DFT results

rhombohedral Ag$_{3}$AlO$_{3}$ (R32, no. 155) was studied in r2SCAN+rVV10 (remark: doubtful: the average over energy may be far from the value at the Fermi level itself, and can even change the other way), where its density of states within about 0.2 eV of the Fermi level equals 0.354 states/eV per atom.
monoclinic PtAu$_{3}$Sn$_{4}$ (P2/m, no. 10) was studied in PET-OMAD-S (machine-learned potential), where its shear modulus (Hill average) equals 28.42 GPa, its Young's modulus (Hill average) equals 77.60 GPa, its Poisson's ratio (Hill average) equals 0.365, its longitudinal speed of sound in a polycrystal equals 3.334 km/s, its transverse speed of sound in a polycrystal equals 1.536 km/s and its elastic Debye temperature equals 184.7 K.
Within DFT (LDA), CsCl-type FeAl (remark: without LO-TO splitting) is found to have a highest zone-center phonon of 368 cm-1.
Within DFT-PBE, trigonal InPN$_{2}$ (P3m1, no. 156) is found to have a volume of 16 Å³/atom.
Within PBE+U, LiCoInF6 (P321) is found to have a volume of 12 Å³/atom.
Within rigid-ion Morse (force field), monoclinic SnSi$_{2}$O$_{6}$ (C2, no. 5) is found to have a volume of 15 Å³/atom.
Within DFT-PBEsol, rhombohedral ordered ZnSn$_{0.5}$Si$_{0.5}$O$_{3}$ (R3, no. 146) is found to have a volume of 10 Å³/atom.
cubic Al$_{3}$BN$_{4}$ (P-43m, no. 215) was studied in PBE+D3(BJ) (remark: doubtful: it includes the strain energy of another functional's geometry), where its formation energy equals -1.2 eV/atom.
monoclinic Li$_{5}$TaO$_{5}$ (C2/m, no. 12) was studied in DFT (LDA), where its volume equals 9 Å³/atom.
Within DFT-PBEsol, Mg2AsI (R3m) is found to have an electron effective mass of 0.14 m_e.
Within SevenNet-0 (machine-learned potential), orthorhombic Fe$_{3}$Co$_{3}$Pb$_{2}$C$_{2}$ (Pmmm, no. 47) is found to have a shear modulus (Hill average) of 47.37 GPa, a Young's modulus (Hill average) of 127.8 GPa, a Poisson's ratio (Hill average) of 0.349, a longitudinal speed of sound in a polycrystal of 4.352 km/s, a transverse speed of sound in a polycrystal of 2.096 km/s and an elastic Debye temperature of 306.0 K.
orthorhombic ordered Si$_{0.5}$Ge$_{0.5}$ (Pmma, no. 51) was studied in DFT-PBEsol, where its formation energy equals 0.0 eV/atom.
Within MACE-MPA-0 (machine-learned potential), tetragonal GeZrO$_{4}$ (P4/nbm, no. 125) is found to have a lowest optical phonon at the zone centre (negative if imaginary) of 140.8 cm⁻¹.
monoclinic Sr$_{5}$Co$_{2}$MnO$_{10}$ (Cm, no. 8) was studied in PBE+U, where its formation energy equals -2.4 eV/atom.
Within DFT-PBE, orthorhombic TiCrSn (Pnma, no. 62) is found to have a magnetic moment of 0.1 μB/atom.
Within PET-OMAD-S (machine-learned potential), orthorhombic InAlAsN (Pmm2, no. 25) (+0.75% biaxial strain in the (001) plane) (remark: doubtful: it relaxed to a cell whose proportions differ from the given one's by over 8%) is found to have an energy relative to the unstrained cell of 0.696 meV/atom and a mean in-plane stress, positive in tension of 0.813 GPa.
monoclinic PdNiTe$_{4}$ (P2/m, no. 10) (-1.5% biaxial strain in the (001) plane) was studied in vdW-DF-C09, where its volume equals 23 Å³/atom.
Within DFT-PBEsol, orthorhombic FeNi$_{7}$ (Cmmm, no. 65) (+1.2% uniaxial strain along [001]) is found to have a density of states within about 0.2 eV of the Fermi level of 1.272 states/eV per atom, a spin polarisation near the Fermi level of -72.64 %, a largest spin moment on one atom of 2.748 μB, an energy relative to the unstrained cell of 1.253 meV/atom and a uniaxial stress, positive in tension of 3.189 GPa.
Within rev-vdW-DF2, PdSeS (P21/c) is found to have a shortest distance from S to its first shell of neighbours of 2.131 Å and a longest distance from S to its first shell of neighbours of 2.374 Å.
trigonal TaWS$_{2}$Se$_{2}$ (P3m1, no. 156) (-1.5% biaxial strain in the (0001) plane) was studied in r2SCAN+rVV10, where its volume equals 20 Å³/atom.
hexagonal DyGd$_{2}$Co$_{7}$C$_{2}$ (P6$_{3}$/mmc, no. 194) was studied in PBE+U, where its volume equals 13 Å³/atom.
Within hybrid DFT (HSE06), tetragonal SnSi$_{11}$ (P-4m2, no. 115) (+1% biaxial strain in the (001) plane) is found to have a computed band gap of 0.8 eV.
tetragonal Sr$_{2}$In$_{3}$As$_{3}$ (P4mm, no. 99) was studied in PET-OMat-S (machine-learned potential), where its elastic constant C44 equals 19.41 GPa, its Poisson's ratio (Hill average) equals 0.283, its longitudinal speed of sound in a polycrystal equals 2.806 km/s, its transverse speed of sound in a polycrystal equals 1.544 km/s and its elastic Debye temperature equals 169.8 K.
A two-dimensional crystal of CrCl$_{3}$ (+1% biaxial strain in its plane) was studied in DFT-PBEsol, where its mean distance to the nearest neighbour equals 2.330 Å, its height between the outermost atoms equals 2.624 Å, its shortest distance from Cr to its first shell of neighbours equals 2.330 Å and its longest distance from Cr to its first shell of neighbours equals 2.330 Å.